Calculated properties

## amorphous In-Ga mixed oxide with a molar In-to-Ga ratio of 1:1, O atom (bonded to 1 In and 2 Ga at 1.89 to 2.10 Å), pristine, quenched model 6
r2SCAN with semicore states results
remark: such values missed their lab check; a learned potential made the glass
¹⁷O C_Q: 5.94 MHz

## amorphous In-Ga-Zn oxide (In:Ga:Zn = 2:1:2), O atom (bonded to 3 In and 1 Zn at 1.99 to 2.26 Å), defect-free, quenched sample 6
LAK on r2SCAN geometries results
remark: such values missed their lab check; a learned potential made the glass
¹⁷O C_Q: -2.21 MHz

## amorphous In-Ga-Zn oxide (In:Ga:Zn = 1:3:2), O atom (bonded to 1 In and 2 Ga; 3.33 Å from the defect) at an O vacancy with one H 2.6 Å away (charge -1; as H on metal; the missing O was bonded to 1 Ga and 3 Zn; the metals nearest to the vacant site are Ga at 1.5 Å, Zn at 1.7 Å, Zn at 1.8 Å, Zn at 3.0 Å and Ga at 3.3 Å)
HSE06 on r2SCAN geometries results
remark: such values missed their lab check; a learned potential made the glass; metals trap two of the electrons, and in HSE06 such forms are almost never as stable as charge +1
¹⁷O C_Q: 4.64 MHz

## amorphous In-Ga mixed oxide with a molar In-to-Ga ratio of 1:2, O atom (bonded to 1 In and 2 Ga; 3.68 Å from the defect) at interstitial H (charge -1; as H on metal; nearest metals Ga at 1.8 Å, In at 2.0 Å, In at 2.7 Å, Ga at 3.2 Å and In at 3.4 Å)
DFT-r2SCAN results
remark: such values missed their lab check; a learned potential made the glass; usually not the lowest form at this charge
¹⁷O C_Q: 5.59 MHz
quadrupole asymmetry parameter η: 0.12

## amorphous In-Zn oxide (In:Zn = 5:1), O atom (bonded to 3 In and 1 Zn at 2.05 to 2.23 Å) (the higher in coupling of 2 such), defect-free, quenched sample 7
r2SCAN with semicore states results
remark: such values missed their lab check; a learned potential made the glass
¹⁷O C_Q: -1.75 MHz

## amorphous oxide with a metal composition of In:Ga:Zn = 3:2:1, O atom (bonded to 1 In, 2 Ga and 1 Zn; 2.88 Å from the defect) at an O vacancy with two H 2.1 and 4.1 Å away (charge +2; as one H on metal and a hydroxyl; the missing O was bonded to 1 In and 2 Ga; the metals nearest to the vacant site are Ga at 2.4 Å, In at 2.5 Å, Ga at 2.6 Å, In at 3.2 Å and In at 3.3 Å)
LAK on r2SCAN geometries results
remark: such values missed their lab check; a learned potential made the glass; the sign means little, as η is near 1
¹⁷O C_Q: -2.14 MHz

## amorphous oxide with a metal composition of In:Ga:Zn = 10:1:1, O atom (bonded to 1 In, 1 Ga and 1 Zn; to 2 In, 1 Ga and 1 Zn without the defect; 2.88 Å from the defect) at an O vacancy holding two H (charge 0; as two H on metals; the missing O was bonded to 2 Ga and 1 Zn; nearest metals Ga at 1.6 Å, Ga at 2.1 Å, Zn at 2.1 Å, Ga at 3.2 Å and In at 3.5 Å)
HSE06 on r2SCAN geometries results
remark: such values missed their lab check; a learned potential made the glass; includes a lasting rearrangement of the glass
¹⁷O C_Q: 5.83 MHz

## amorphous In-Zn mixed oxide with a molar In-to-Zn ratio of 1:5, O atom (bonded to 4 Zn; 3.56 Å from the defect) at interstitial H (charge -1; as a hydroxyl; nearest metals Zn at 2.3 Å, Zn at 2.5 Å, Zn at 2.5 Å, Zn at 2.5 Å and In at 2.8 Å)
LAK on r2SCAN geometries results
remark: such values missed their lab check; a learned potential made the glass; it may ionize in a larger cell; metals trap two of the electrons, and in HSE06 such forms are almost never as stable as charge +1; includes a lasting rearrangement of the glass
¹⁷O C_Q: 2.61 MHz

## amorphous oxide with a metal composition of In:Ga:Zn = 1:1:4, O atom (bonded to 1 In, 1 Ga and 1 Zn; to 1 In, 1 Ga and 2 Zn without the defect; 3.85 Å from the defect) at interstitial H (charge +1; as a hydroxyl; nearest metals Zn at 2.4 Å, Ga at 2.4 Å, Zn at 2.6 Å, In at 2.7 Å and Ga at 2.8 Å)
HSE06 on r2SCAN geometries results
remark: such values missed their lab check; a learned potential made the glass; includes a lasting rearrangement of the glass
¹⁷O C_Q: 5.39 MHz

## melt-quenched amorphous InGaZnO4 (quench rate 3 K/ps), O atom (bonded to 2 In and 2 Ga; 3.13 Å from the defect) at interstitial H (charge -1; as H on metal; nearest metals Ga at 1.8 Å, In at 1.9 Å, Ga at 2.6 Å, In at 2.8 Å and Zn at 3.5 Å)
DFT-r2SCAN results
remark: such values missed their lab check; a learned potential made the glass; usually not the lowest form at this charge; includes a lasting rearrangement of the glass
¹⁷O C_Q: -2.06 MHz
quadrupole asymmetry parameter η: 0.26

## glassy In2O3, O atom (bonded to 3 In; to 4 In without the defect; 2.54 Å from the defect) at an O vacancy (charge +2; the missing O was bonded to 3 In; nearest metals In at 2.2 Å, In at 2.4 Å, In at 2.6 Å, In at 3.0 Å and In at 3.4 Å)
DFT-r2SCAN results
remark: such values missed their lab check; a learned potential made the glass
¹⁷O C_Q: 4.30 MHz
quadrupole asymmetry parameter η: 0.44

## amorphous In-Ga mixed oxide with a molar In-to-Ga ratio of 2:1, O atom (neighbours Ga at 1.88 Å (which has 5 O), In at 2.06 Å (5 O), In at 2.29 Å (6 O), In at 2.39 Å (6 O); 2.56 Å from the defect) at interstitial H (charge -1; as H on metal; nearest metals In at 1.7 Å, Ga at 2.6 Å, In at 2.8 Å, In at 3.0 Å and In at 3.4 Å)
LAK on r2SCAN geometries results
remark: such values missed their lab check; a learned potential made the glass; usually not the lowest form at this charge; includes a lasting rearrangement of the glass; the sign means little, as η is near 1
¹⁷O C_Q: -2.64 MHz
quadrupole asymmetry parameter η: 0.96

## amorphous In-Zn mixed oxide with a molar In-to-Zn ratio of 1:2, O atom (bonded to 4 Zn; 3.03 Å from the defect) at interstitial H (charge -1; as a hydroxyl; nearest metals Zn at 2.2 Å, Zn at 2.5 Å, Zn at 2.6 Å, In at 2.8 Å and In at 2.9 Å)
LAK on r2SCAN geometries results
remark: such values missed their lab check; a learned potential made the glass; it may ionize in a larger cell; metals trap two of the electrons, and in HSE06 such forms are almost never as stable as charge +1
¹⁷O C_Q: 1.64 MHz

## amorphous In-Zn mixed oxide with a molar In-to-Zn ratio of 2:1, O atom (bonded to 3 In and 1 Zn; 2.73 Å from the defect) at an O vacancy holding two H (charge +2; as one H on metal and a hydroxyl; the missing O was bonded to 2 In and 2 Zn; nearest metals Zn at 2.2 Å, In at 2.2 Å, Zn at 2.3 Å, In at 2.6 Å and In at 2.9 Å)
LAK on r2SCAN geometries results
remark: such values missed their lab check; a learned potential made the glass; includes a lasting rearrangement of the glass
¹⁷O C_Q: 1.48 MHz

## amorphous Ga-Zn mixed oxide with a molar Ga-to-Zn ratio of 5:1, O atom (neighbours Ga at 1.80 Å (which has 4 O), Ga at 1.84 Å (3 O); 3.79 Å from the defect) at an O vacancy holding one H (charge -1; as H on metal; the missing O was bonded to 3 Ga; nearest metals Ga at 1.9 Å, Ga at 2.0 Å, Ga at 2.5 Å, Ga at 2.9 Å and Zn at 3.0 Å)
DFT-r2SCAN results
remark: such values missed their lab check; a learned potential made the glass; metals trap two of the electrons; includes a lasting rearrangement of the glass
¹⁷O C_Q: 5.24 MHz
quadrupole asymmetry parameter η: 0.85

## amorphous oxide with a metal composition of In:Ga:Zn = 2:3:1, O atom (bonded to 2 In and 1 Ga; 3.73 Å from the defect) at an O vacancy (charge 0; the missing O was bonded to 3 In; nearest metals In at 1.8 Å, In at 2.0 Å, In at 2.5 Å, Zn at 3.4 Å and Ga at 3.5 Å)
HSE06 on r2SCAN geometries results
remark: such values missed their lab check; a learned potential made the glass; the sign means little, as η is near 1
¹⁷O C_Q: 4.24 MHz

## amorphous In-Ga-Zn oxide (In:Ga:Zn = 3:1:1), O atom (bonded to 3 In, 1 Ga and 1 Zn; 3.99 Å from the defect) at an O vacancy holding one H (charge +1; as H on metal; the missing O was bonded to 4 In; nearest metals In at 2.1 Å, In at 2.3 Å, In at 2.3 Å, In at 2.5 Å and In at 3.1 Å)
LAK on r2SCAN geometries results
remark: such values missed their lab check; a learned potential made the glass
¹⁷O C_Q: 1.37 MHz

## amorphous In-Ga-Zn oxide (In:Ga:Zn = 2:1:3), O atom (bonded to 2 In, 1 Ga and 1 Zn; 2.53 Å from the defect) at interstitial H (charge +1; as a hydroxyl; nearest metals In at 2.5 Å, In at 2.6 Å, Ga at 2.6 Å, Zn at 2.7 Å and In at 2.7 Å)
HSE06 on r2SCAN geometries results
remark: such values missed their lab check; a learned potential made the glass
¹⁷O C_Q: 2.49 MHz

## amorphous In-Ga mixed oxide with a molar In-to-Ga ratio of 3:1, O atom (bonded to 3 In and 1 Ga at 2.02 to 2.36 Å), pristine, quenched model 8
r2SCAN with semicore states results
remark: such values missed their lab check; a learned potential made the glass
¹⁷O C_Q: 2.01 MHz

## amorphous oxide with a metal composition of In:Ga:Zn = 3:1:2, O atom (bonded to 1 Ga and 3 Zn; to 1 Ga and 2 Zn without the defect; 2.88 Å from the defect) at an O vacancy with one H 2.8 Å away (charge -1; as H on metal; the missing O was bonded to 2 In, 1 Ga and 1 Zn; the metals nearest to the vacant site are In at 1.5 Å, In at 2.1 Å, Zn at 2.2 Å, Ga at 2.2 Å and Ga at 3.4 Å)
DFT-r2SCAN results
remark: such values missed their lab check; a learned potential made the glass; metals trap two of the electrons, and in HSE06 such forms are almost never as stable as charge +1
¹⁷O C_Q: -3.57 MHz
quadrupole asymmetry parameter η: 0.52

## amorphous In-Ga-Zn oxide (In:Ga:Zn = 1:1:2), O atom (bonded to 1 In, 1 Ga and 2 Zn; to 1 In and 3 Zn without the defect; 2.39 Å from the defect) at an O vacancy (charge 0; the missing O was bonded to 2 In and 1 Ga; nearest metals Ga at 1.5 Å, In at 1.7 Å, In at 2.2 Å, Ga at 3.3 Å and Ga at 3.5 Å)
HSE06 on r2SCAN geometries results
remark: such values missed their lab check; a learned potential made the glass
¹⁷O C_Q: -4.03 MHz

## amorphous Ga-Zn oxide (Ga:Zn = 2:1), O atom (bonded to 2 Ga and 1 Zn; 3.19 Å from the defect) at an O vacancy (charge 0; the missing O was bonded to 3 Ga; nearest metals Ga at 1.4 Å, Ga at 1.5 Å, Ga at 2.8 Å, Ga at 3.4 Å and Ga at 3.6 Å)
HSE06 on r2SCAN geometries results
remark: such values missed their lab check; a learned potential made the glass; includes a lasting rearrangement of the glass; the sign means little, as η is near 1
¹⁷O C_Q: -5.37 MHz

## amorphous Ga-Zn mixed oxide with a molar Ga-to-Zn ratio of 1:2, O atom (of a hydroxyl; neighbours Ga at 2.04 Å (which has 5 O), Zn at 2.08 Å (4 O); H at 0.979 Å; 0.98 Å from the defect) at interstitial H (charge +1; as a hydroxyl; nearest metals Ga at 2.4 Å, Zn at 2.5 Å, Zn at 2.6 Å, Zn at 2.8 Å and Ga at 2.9 Å)
LAK on r2SCAN geometries results
remark: such values missed their lab check; a learned potential made the glass; includes a lasting rearrangement of the glass
¹⁷O C_Q: -6.38 MHz
quadrupole asymmetry parameter η: 0.74

## amorphous Ga-Zn mixed oxide with a molar Ga-to-Zn ratio of 1:1, O atom (bonded to 2 Ga and 1 Zn; 1.99 Å from the defect) at an O vacancy (charge +2; the missing O was bonded to 2 Ga and 1 Zn; nearest metals Zn at 2.1 Å, Ga at 2.1 Å, Ga at 2.5 Å, Ga at 3.1 Å and Ga at 3.7 Å)
DFT-r2SCAN results
remark: such values missed their lab check; a learned potential made the glass; includes a lasting rearrangement of the glass
¹⁷O C_Q: -3.61 MHz
quadrupole asymmetry parameter η: 0.87